{"formula": "BaIrGa2(10-10) surface", "sg": "P6_3/mmc, #194", "case": "d_slab = 7.4 Å", "xc": "DFT (PBEsol)", "workfunction [eV]": 3.31}
{"formula": "La4ZnAl2(10-11) surface", "sg": "R-3m, #166", "case": "d_slab = 8.9 Å", "xc": "DFT (PBEsol)", "workfunction [eV]": 3.05}
{"formula": "Hf4InC2Sb", "case": "(11-20) thin film, roughly 8 angstroms thick, using the ordered phase's crystallographic axes, outermost antimony atoms replaced by arsenic", "xc": "HSE06 hybrid DFT", "workfunction [eV]": 3.67}
{"formula": "Mg5Zn(11-20) surface", "sg": "P-6m2, #187", "case": "d_slab = 9.4 Å", "xc": "MS0", "workfunction [eV]": 3.43}
{"formula": "ZrAg5(110) surface", "sg": "P4/mmm, #123", "case": "d_slab = 6.2 Å", "xc": "HISS", "workfunction [eV]": 4.01}
{"formula": "TiNiSi-type YPdAl(001) surface", "case": "d_slab = 11.5 Å", "xc": "MS1", "workfunction [eV]": 3.18}
{"formula": "TiFe3Al2(101) surface", "sg": "P4/mmm, #123", "case": "d_slab = 10.9 Å", "xc": "DFT (PBEsol)", "remark": "doubtful", "workfunction [eV]": 4.13}
{"formula": "ScPdCu(100) surface", "sg": "Cmcm, #63", "case": "d_slab = 8.5 Å", "xc": "r2SCAN meta-GGA", "workfunction [eV]": 4.13}
{"formula": "LaYZn2In2(11-20) surface", "sg": "P-3m1, #164", "case": "d_slab = 4.6 Å", "xc": "DFT (PBEsol)", "workfunction [eV]": 3.88}
{"formula": "BaPd2Ge", "sg": "R-3m", "case": "(11-20) surface, 4.4 Å film", "xc": "DFT (PBEsol)", "workfunction [eV]": 3.47}
{"formula": "RuCuO4", "case": "(010) thin film, film thickness ca. 9 Å, Miller indices {100} in the underlying tetragonal lattice, Se substitution at the outermost O positions", "xc": "DFT (PBEsol)", "workfunction [eV]": 5.59}
{"formula": "NiCuZnAl(110) surface", "sg": "P4mm, #99", "case": "d_slab = 6.1 Å", "xc": "HISS", "workfunction [eV]": 4.76}
{"formula": "Co7Cu(100) surface", "sg": "Imm2, #44", "case": "d_slab = 6.1 Å", "xc": "DFT-LDA", "workfunction [eV]": 4.32}
{"formula": "PdCo2NiGe2", "sg": "P3m1", "case": "(11-20) surface, 8.0 Å film", "xc": "optB86b-vdW", "workfunction [eV]": 4.94}
{"formula": "PtNiAgAl3", "sg": "P3m1", "case": "(11-20) surface, 5.8 Å film", "xc": "r2SCAN meta-GGA", "workfunction [eV]": 4.36}
{"formula": "TiPt2", "case": "(010) thin film, ca. 8 Å thick, outermost platinum exchanged for palladium", "xc": "HSE06 hybrid DFT", "workfunction [eV]": 4.19}